Simulation summary

We ran RPBE on pseudomorphic Al/Zr(0001) (remark: the same calculation in r2SCAN+rVV10 missed its lab check on wetting; the slab's magnetism may be an artefact) and found that its energy per atom to add monolayer 1 from the unstrained bulk metal (negative if it wets) is -0.40 eV, its energy per atom to add monolayer 2 from the unstrained bulk metal is 0.08 eV, its energy per atom to add monolayer 3 from the unstrained bulk metal is 0.04 eV, its change in surface energy from the first monolayer, against the bulk metal is -0.69 J/m², its binding energy per atom of the first monolayer against free atoms (positive if bound) is 3.55 eV and its energy per atom to bury the first monolayer under the substrate's top layer is 0.06 eV.